Q: What does r2SCANh give for MgCdTe₂ in No. 115?
A: The mean atomic volume is 34 A^3/atom.